Crystal; Symmetry; System; Functional; Remark; Result
monoclinic CsHgBrI₂; P2₁/m, #11; (010) slab, d_slab = 13.4 Å; LDA; doubtful: it includes the strain energy of another functional's geometry; specific surface energy 0.1 J/m2
trigonal In₃Al₃As₅Sb; P3m1, #156; -; B3LYP; -; "calculated largest gap near EF 1.288 eV; calculated ε(lowest unoccupied) − ε(highest occupied) 1.288 eV"
monoclinic In₇P₆As; Cm, #8; antimony at the phosphorus position (site 6 of 6), dopant: Sb, 5.56%; HSE06; -; "lattice parameter a 18.36 Å; unit cell dimension b 4.216 Å; lattice parameter c 10.32 Å; average bond length at the dopant site (4 nearest neighbors) 2.759 Å; volume change per atom 1.450 %"
tetragonal GdFe₂B₂; I4/mmm, #139; (101) slab, d_slab = 13.4 Å; r²SCAN; -; "mean density of states in a window of roughly ±0.2 eV centred on EF 0.440 states/eV per atom; electron spin polarization in an energy window around EF 28.61 %; maximum local spin moment 7.001 μ_B"
NaICl2; P63/mmc; (11-20) surface, 10.9 Å film; r2SCAN+rVV10; -; ionization energy 6.1 eV
orthorhombic ordered ZnSe₀.₇₅Te₀.₂₅; Pmm2, #25; iodine at the tellurium position, on 1 of 4 sublattice sites; rVV10; -; substitutional energy 0.2 eV
tetragonal Sc₂Ti₂Ge₂N; I4/mmm, #139; -; r²SCAN; -; E_form -1.2 eV atom⁻¹
orthorhombic BaPtBi₃; Pmn2₁, #31; (010) slab, d_slab = 6.5 Å; HSE06; -; workfunction 3.3 eV
tetragonal Nb₂FePd; P4/mmm, #123; nickel at the iron position, dopant: Ni, 25%; LDA; -; mean density of states in a window of roughly ±0.4 eV centred on EF 0.987 states/eV per atom
monoclinic SnTe₅; P2/m, #10; (100) slab, d_slab = 11.0 Å; HSE06; -; mean density of states in a window of roughly ±0.2 eV centred on EF 0.567 states/eV per atom
monoclinic AgAl; C2/m, #12; (100) slab, d_slab = 12.2 Å; r2SCAN-L; -; workfunction 4.3 eV
tetragonal SrCuIn₃; I4mm, #107; -; GGA-PBEsol; -; lowest optical phonon frequency at Γ (imaginary shown as negative) 65.17 cm-1
Hf4Nb2C3N3; P2/m; neutral Hf-on-Nb antisite (next to 4 C and 2 N), 24-atom cell; rev-vdW-DF2; -; mean density of states in a window of roughly ±0.4 eV centred on EF 0.287 states/eV per atom
tetragonal EuFe₄Al₈; I4/mmm, #139; neutral aluminum-site vacancy (10-fold site), 26 atoms/cell; HSE06; -; "mean density of states in a window of roughly ±0.4 eV centred on EF 0.287 states/eV per atom; electron spin polarization in an energy window around EF -11.31 %; net spin magnetisation per cell 33.63 μ_B; maximum local spin moment 6.825 μ_B"
tetragonal Tl₂SeI₄; I4/mmm, #139; (101) slab, d_slab = 11.7 Å; HISS; -; calculated direct band gap 2.588 eV
zircon-type ytterbium vanadate; -; (100) slab, d_slab = 3.5 Å; LDA; doubtful; workfunction 7.0 eV
Ta2W; I4/mmm; (001) surface, 4.9 Å film; PET-OMat-S (machine-learned potential); -; specific surface energy 2.7 J/m2
tetragonal AgAlSiS₄; I4̄, #82; lead at the aluminum position, on 1 of 5 sublattice sites; HSE06; -; "calculated largest gap near EF 2.245 eV; calculated ε(lowest unoccupied) − ε(highest occupied) 0.648 eV; net spin magnetisation per cell 1 μ_B; maximum local spin moment 0.133 μ_B"
Ti2TaMn3; P4/mmm; (110) surface, 6.3 Å film; r²SCAN; doubtful; "mean density of states in a window of roughly ±0.2 eV centred on EF 0.922 states/eV per atom; electron spin polarization in an energy window around EF -34.86 %; maximum local spin moment 3.147 μ_B"
orthorhombic Ta₅Cr; Cmmm, #65; neutral tantalum-site vacancy (site 3 of 3), 24 atoms/cell; HISS; -; mean density of states in a window of roughly ±0.4 eV centred on EF 0.848 states/eV per atom
monoclinic Cd₂HgZn₃Te₆; Pm, #6; neutral tellurium-site vacancy (site 6 of 6), 24 atoms per supercell, pure elements as reference; r²SCAN; -; E_f 1.9 eV
Sc3Cu2Zn3; P-62m; neutral Zn vacancy, 24-atom cell, from the pure elements; r²SCAN; -; E_f 1.5 eV
InGa4P4As; Cm; (010) surface, 3.9 Å film; HISS+SOC; -; calculated direct band gap 2.863 eV
orthorhombic K₂Pd₃Te₄; Fmmm, #69; -; MACE-MPA-0 (machine-learned potential); -; "polycrystalline shear modulus in the Voigt-Reuss-Hill approximation 4.61 GPa; E_Hill 12.79 GPa; Poisson's ratio (Hill) 0.386; longitudinal sound velocity vl (polycrystalline) 2.130 km/s; transverse elastic wave velocity in the polycrystal 0.918 km/s; Debye temperature derived from elastic moduli 98.73 K"